Formula & Case & Functional & Normal stress at 0% elongation [GPa] & Normal stress at 3% elongation [GPa] & Normal stress at 6% elongation [GPa] & Normal stress at 9% elongation [GPa] & Normal stress at 12% elongation [GPa] & Normal stress at 13.5% elongation [GPa] \\
\hline
Σ17 (410)[001] symmetric tilt grain boundary in fcc Cu & loaded normal to the GB at 0 K, lateral dimensions fixed, 54-site bicrystal, minimum width 3.6 Å, GB spacing 12 Å, 450 eV cutoff, strain relative to the clean bicrystal length, tension positive & PBEsol & -0.5 & 4.8 & 9.4 & 12.6 & 15.5 & 16.6 \\